Calculated properties

[PBEsol] cubic IrCoCuAl [F-43m, no. 216], (110)-oriented surface, 4.1 Å thin film: net magnetic moment μ = 0.47 μB per atom
[r²SCAN] monoclinic CrRh2Te4 [C2/m, no. 12], (110)-oriented surface, 11.3 Å thin film: net magnetic moment μ = 0.57 μB per atom
[HSE12] IrCo [R-3m] (remark: doubtful: the cells may be in different spin or electronic states, so their differences needn't come from the stated change): net magnetic moment μ = 1.42 μB per atom
[rVV10] NbVSe4 [C2/m]: net magnetic moment μ = 0.30 μB per atom
[PBEsol] Co5Al [P-62m]: net magnetic moment μ = 1.13 μB per atom
[r²SCAN] tetragonal FeCoGa [I4mm, no. 107], (100)-oriented surface, 7.1 Å thin film: net magnetic moment μ = 1.54 μB per atom
[HISS] L12 MnNi3 [Pm-3m, no. 221], (311)-oriented surface, 6.3 Å thin film: net magnetic moment μ = 1.65 μB per atom
[r²SCAN] orthorhombic FeCo3Pd3 [Imm2, no. 44], (010)-oriented surface, 5.3 Å thin film: net magnetic moment μ = 1.46 μB per atom
[rVV10] orthorhombic FeGeOSe [Pca21, no. 29], nanosheet, 2 layers thick (remark: not the ground state): net magnetic moment μ = 1.00 μB per atom
[N12] Mn3Ga2Al2 [C2/m]: net magnetic moment μ = 0.98 μB per atom
[HSE06] rhombohedral MnC2O6 [R-3, no. 148], nanosheet, 1 layer thick: net magnetic moment μ = 0.33 μB per atom
[LDA] orthorhombic Rh6NiAl5 [Cmmm, no. 65]: net magnetic moment μ = 0.06 μB per atom
[r2SCAN+rVV10] orthorhombic CrRu3Al2 [Cmmm, no. 65]: net magnetic moment μ = 0.18 μB per atom
[r2SCAN+rVV10] NiCl2 [P63mc], sheet, 2 layers: net magnetic moment μ = 0.67 μB per atom
[r²SCAN] tetragonal CeOBiS2 [P4/nmm, no. 129], (100)-oriented surface, 8.1 Å thin film: net magnetic moment μ = 0.13 μB per atom
[PBEsol] CeRh2Sn2 [P4/nmm], (100) surface, 6.6 Å film: net magnetic moment μ = 0.15 μB per atom